compound & space group & system & functional & remark & result \\
\hline
elementary step Mo((CH3)3CN)Cl2* → MoCl2* + (CH3)3CN* over the Mo(110) slab & - & - & optB88-vdW//rev-vdW-DF2 & the same calculation in rev-vdW-DF2 missed its lab check; a bond is so stretched that an adsorbate may be little more than its pieces & forward barrier Ea,fwd, referenced to the adsorbed reactant 0.50 eV \\
Al-terminated θ-CuAl2(110) / 4 atomic planes of bcc Mo(110) / Al-terminated θ-CuAl2(110) junction & - & bottom/middle/top, surface cell ratio 5:15:5, ε_max = 3.6%, in-plane rotation of close-packed rows between adjacent crystals 2° (lower interface), 2° (upper interface) & DFT-r2SCAN & an idealized interface & interlayer spacing (between the Mo and the upper CuAl2) 2.09 Å; minimum interatomic distance d_min(Mo–Al) between Mo and the upper CuAl2 slab 2.58 Å; minimum interatomic distance d_min(Mo–Cu) between Mo and the upper CuAl2 slab 2.62 Å \\
adsorbate-free Rh(111) & - & surface Rh atom (bonded to 9 Rh, and to C of the adsorbate; 0.1 Å above the adsorbate-free surface's top heavy atom; one of 3 alike) beside reacted COS (split into CO (on Rh) and S (on Rh)), adsorption density 1.01 nm⁻² & r2SCAN on r2SCAN+rVV10 geometries & other products may be lower & ground-state Bader charge of Rh 0.05 e; final-state Bader charge of Rh, including the core-hole charge -0.08 e; difference between the highest and lowest initial-state Rh 3d5/2 shifts of like atoms 0.11 eV \\
LuIr2 & Fd-3m & r2SCAN structure & DFT-r2SCAN & - & mean Fermi velocity vF 3.38 ×10⁵ m/s \\
β-Si3N4(0001) functionalized with NH2 at 6.0/nm² and NH at 6.0/nm² & - & band of the skeletal bend at CH bonded to two C and Hf (mixed with the skeletal bend at Hf bonded to five C and three N; bend of CH bonded to two C and Hf; the higher in wavenumber of 2 such; 2 modes per cell) at the reacting site after the step N-H* + HfCp(NMe2)3 → N-Hf(C5H5)(NMe2)2* + HNMe2, simulation cell of 1.5 nm² & r2SCAN+rVV10 & such values missed their lab check in r2SCAN+rVV10; the product may have lower forms & intensity-weighted mean harmonic frequency 861 cm^-1 \\
amorphous form of InGaZnO4 & - & Ga atom (bonded to 4 O at 1.81 to 1.91 Å), no defects, quench #1 & DFT-r2SCAN & such values missed their lab check; a learned potential made the glass & ⁷¹Ga QCC (C_Q) 13.0 MHz; asymmetry ηQ of the quadrupole coupling tensor 0.83 \\
amorphous Al2O3 with 7.2 OH per nm² & - & reaction Mo(CO)6 → Mo(CO)5* + CO at a full inhibitor layer of 2,2,6,6-tetramethyl-3,5-heptanedione (enol) (bound by Hthd + OH* → C11H19O2* + H2O; 1.8 per nm²), 1.11 nm² cell & HSE06-D3(BJ)//r2SCAN+rVV10 & not checked against measurements; a structure isn't fully relaxed; from a constrained structure, not a true saddle; one patch of a glass that a learned potential made; the slab has a lower form & TS energy relative to separated reactants 4.63 eV; energy barrier with respect to the adsorbed state 5.06 eV \\
the gas-phase dissociative ionization e⁻ + InCl3(OH2) → InCl3 + H2O⁺ + 2 e⁻ & - & - & B2GP-PLYP-D3(BJ)//ωB97X-D3(BJ) & not checked against measurements & thermodynamic threshold (T = 0 K) 13.27 eV \\
reaction Ru(EtCp)(dmpd)* → Ru(cyclo[C(CH2CH2)CHCHCHCH])(dmpd)* + H* on Ru(10-11) & - & dmpd: 2,4-dimethylpentadienyl & harmonic transition-state theory on RPBE//rev-vdW-DF2 & the reactant is unbound in this method, so this means little & log10 of the forward rate constant in s⁻¹ at 200 °C 0.1; log10 of the forward rate constant in s⁻¹ at 300 °C 2.2; log10 of the forward rate constant in s⁻¹ at 400 °C 3.7 \\
2H-AlN & - & point defect B_i, charge state +1, free-carrier scattering neglected, defect concentration 1 × 10²⁰ cm⁻³ & PBEsol (partly with r2SCAN force constants) + T-matrix and Boltzmann transport & the same calculation in r2SCAN missed its lab check on dopants that give free carriers; the defect's scattering is probably a little low & mean phonon scattering rate at 2 THz due solely to defect-induced IFC changes 0.73 ns⁻¹; mean phonon scattering rate at 3 THz due solely to defect-induced IFC changes 4.9 ns⁻¹; mean phonon scattering rate at 4 THz due solely to defect-induced IFC changes 26 ns⁻¹; mean phonon scattering rate at 6 THz due solely to defect-induced IFC changes 190 ns⁻¹; mean phonon scattering rate at 8 THz due solely to defect-induced IFC changes 120 ns⁻¹; mean phonon scattering rate at 12 THz due solely to defect-induced IFC changes 84 ns⁻¹ \\
amorphous oxide with a metal composition of In:Ga:Zn = 1:2:1 & - & O atom (bonded to 2 Ga and 1 Zn; 3.67 Å from the defect) at an O vacancy holding one H (charge -1; as H on metal; the missing O was bonded to 1 In, 2 Ga and 1 Zn; nearest metals Ga at 1.8 Å, In at 2.0 Å, In at 2.2 Å, Zn at 2.5 Å and In at 3.2 Å) & HSE06 on r2SCAN geometries & such values missed their lab check; a learned potential made the glass; the structure isn't a minimum in HSE06; metals trap two of the electrons, and in HSE06 such forms are almost never as stable as charge +1 & ¹⁷O quadrupole coupling C_Q (eQV_zz/h) 4.76 MHz \\
dissociation of gaseous CF2ClCF2Cl into two CF2Cl fragments & - & parent molecule: 1,2-dichlorotetrafluoroethane & r2SCAN-D4//ωB97X-D3(BJ) & not checked against measurements & bond cleavage energy at 0 K 3.40 eV \\
amorphous In-Zn oxide (In:Zn = 1:2) & - & O atom (neighbours Zn at 2.02 Å (which has 5 O), Zn at 2.13 Å (5 O), In at 2.17 Å (5 O), In at 2.19 Å (5 O); 2.45 Å from the defect) at an O vacancy (charge 0; the missing O was bonded to 2 In and 3 Zn; nearest metals Zn at 2.0 Å, In at 2.0 Å, Zn at 2.1 Å, In at 2.2 Å and Zn at 2.5 Å) & LAK on r2SCAN geometries & such values missed their lab check; a learned potential made the glass; it may ionize in a larger cell; the sign means little, as η is near 1 & ¹⁷O quadrupole coupling C_Q (eQV_zz/h) 1.64 MHz; asymmetry ηQ of the quadrupole coupling tensor 0.93 \\
cubic diamond (C) & - & V_C-H_i associate, lowest-energy configuration for each charge state & HSEsol & - & (+/0) level relative to the valence band maximum 0.62 eV; pressure coefficient of the energy separation from the VBM up to the (+1/0) level 1 meV/GPa; pressure dependence of the (+1/0) level depth below EC, d(EC − ET)/dP 4 meV/GPa \\
WSi2 & I4/mmm & point defect Cu_Si & PBEsol on r2SCAN geometries & not checked against measurements; may not be converged with the cell's size & heat of solution of copper (references: bulk Cu and bulk Si) 1.24 eV \\
SiH(CH3)3 + BH3 → SiH2(CH3)2 + BH2CH3 (gas-phase ligand exchange) & - & - & CCSD(T)//ωB97X-D3(BJ) & not checked against measurements & activation enthalpy ΔH‡ at 298 K for the singlet pathway from isolated reactants 55.5 kJ/mol \\
bare Ta(110) substrate & - & ordered monolayer of the carboxylic acid C13H26O2 (R-COOH → RCOO* + ½ H2, R = dodecyl), packing density 5.21 molecules/nm², 2 per supercell & optB88-vdW on rev-vdW-DF2 geometries & not checked against measurements; noisy by about 0.05 eV & substrate work function before coating 4.99 eV \\
an interstitial O2 molecule in amorphous In-Ga-Zn oxide (In:Ga:Zn = 1:1:4) & - & Fermi level at the conduction band minimum, against O2 gas & DFT-r2SCAN & a learned potential made the glass; not checked against measurements, and a related check on crystals missed; without dispersion & formation energy SD over void-adjacent sites (net charge 0) 0.28 eV; formation energy SD over void-adjacent sites (net charge -1) 0.29 eV; formation energy SD over void-adjacent sites (net charge -2) 0.24 eV \\
zinc-blende GeSi & F-43m & interstitial Mg, ordered model, charge +2, no free-carrier scattering, 1e20 defects/cm³ & r2SCAN + T-matrix and Boltzmann transport & this method missed its lab check on dopants that give free carriers; the real, disordered material conducts heat much less well & κph at room temperature for a 20 nm phonon-boundary scattering length 8.39 W/m-K; κph at room temperature for a 100 nm phonon-boundary scattering length 19.6 W/m-K; κph at room temperature for a 1000 nm phonon-boundary scattering length 45.2 W/m-K \\
wurtzite GaN & P6_3mc & point defect Ca_Ga, total spin moment of 1 μB in the 0 charge state and 0 μB in the -1 charge state & DFT-r2SCAN & from an extrapolated curve; such barriers missed their lab check, and real ones can be far lower & classical barrier to hole trapping by the defect in charge state -1, from configuration-coordinate curves 0.00 eV; Eb (Marcus), hole capture, q = -1 0.00 eV \\
gas-phase reaction cyclo[CH(CH2CH3)CH2CH2CH2CH2CH2] → cyclo[C(CH2CH3)CH2CH2CH2CH2CH] + H2 & - & - & ωB97M-V & this method missed its lab check on main-group barriers & ΔH‡_298 (single step) 444.6 kJ/mol; activation entropy of an individual reaction step at 298 K and 1 bar -1 J/(mol K) \\
gaseous ZrCp(OH) & - & name: (cyclopentadienyl)(hydroxo)zirconium & ωB97M-V//ωB97X-D3(BJ) & - & contribution of zirconium 5s atomic orbitals to the molecular orbital that loses an electron on vertical ionization 50 %; contribution of zirconium 4d atomic orbitals to the molecular orbital that loses an electron on vertical ionization 45 %; RMS radius of the orbital vacated by vertical ionization 1.9 Å \\
amorphous In-Ga-Zn oxide (In:Ga:Zn = 2:1:1) & - & O atom (bonded to 1 In and 2 Ga at 1.82 to 2.20 Å), defect-free, quenched sample 4 & r2SCAN with semicore states & such values missed their lab check; a learned potential made the glass; the sign means little, as η is near 1 & ¹⁷O quadrupole coupling C_Q (eQV_zz/h) 4.63 MHz \\
pyrrole adsorbed on amorphous SiO2 with 4.1 F per nm² & - & coverage 0.69 per nm², intact & r2SCAN+rVV10 & one small patch, and a learned potential made the glass; the surface is metastable, as it has a lower form & shortest adsorbate-surface H(ads)···F(surf) contact (non-bonded) 2.38 Å \\